Within SCAN+rVV10, Nb4VN5 (Amm2) (remark: doubtful: it includes the strain energy of another functional's geometry) is found to have a formation energy per atom of -1.38 eV atom⁻¹.
Si2SSe3 (C2) was studied in r2SCAN+D3(BJ)-ATM, where its formation energy per atom equals -0.58 eV atom⁻¹.
Ga2S2Te (I4_1md) was studied in PET-OMAD-S (machine-learned potential), where its mean atomic volume equals 25.1 Å3/atom.
In4P3As (Pmm2) was studied in PBEsol (remark: without LO-TO splitting), where its highest Γ-point phonon frequency equals 326 1/cm.
Within r2SCAN, LuCoPO (P4/nmm) (remark: without LO-TO splitting) is found to have a highest Γ-point phonon frequency of 574 1/cm.
BiSbAs2 (R3m) was studied in rVV10, where its mean atomic volume equals 30.0 Å3/atom.
FeGaPb (F-43m) was studied in vdW-DF-cx (remark: not the ground state), where its density of electronic states g(E) within roughly 0.2 eV on either side of the Fermi level equals 0.980 states/eV per atom, its avg. Fermi velocity vF equals 3.715 10⁵ m/s, its spin polarisation in the vicinity of the Fermi level equals -58.85 %, its shear modulus (VRH average) equals 23.34 GPa, its E_Hill equals 62.86 GPa and its elastic stiffness coefficient c11 equals 111.8 GPa.
ScAlN2 (C2/m) was studied in HSE06, where its calculated lowest direct band-gap energy E_dir equals 3.603 eV.